CaGa₄S₇ (Pmn2₁) was studied in r²SCAN, where its mean atomic volume equals 23.9 Å³ per atom.